DFT results

transition-state theory on ωB97M-V//r2SCAN+rVV10 predicts that the reaction O-Si(nPr)Cl2* + H2O → O-Si(nPr)Cl(OH)* + HCl (co-reactant's ligand exchange; following O-H* + Si(nPr)Cl3 → O-Si(nPr)Cl2* + HCl; the grafted Si is bonded to one O of the surface) on amorphous SiO2 surface with an OH density of 4.1 nm⁻² (1.45 nm² surface cell) (remark: r2SCAN+rVV10 missed its lab check on barriers; a lower path may exist; one patch of a glass that a learned potential made) has a log10(k/s⁻¹) from the adsorbed state at 300 °C of 4.3 and a log10(k/s⁻¹) from the adsorbed state at 400 °C of 5.4.
r2SCAN with a full core hole gives an O atom (neighbours Zn at 1.84 Å (which has 4 O), Ga at 1.88 Å (5 O), In at 2.14 Å (6 O); 2.32 Å from the defect) at an O vacancy (charge 0; the missing O was bonded to 1 In, 1 Ga and 2 Zn; nearest metals Ga at 1.6 Å, Zn at 1.9 Å, Zn at 2.5 Å, In at 2.5 Å and Ga at 3.5 Å) in a-InGaZnO4 model prepared by cooling at 3 K/ps (1 eV broadening applied, energy calibrant: measured ZnO peak) (remark: not checked against measurements; a learned potential made the glass) an O K-edge absorption cross section at the 1st of 4 peaks of 0.97 Mb, an O K-edge XANES peak height (absolute cross section, 2nd of 4 peaks) of 0.65 Mb, an O K-edge XANES intensity at the top of peak 3 of 4 (as a cross section) of 0.64 Mb and a peak absorption cross section σ_peak at the oxygen K edge (4th peak out of 4) of 0.52 Mb.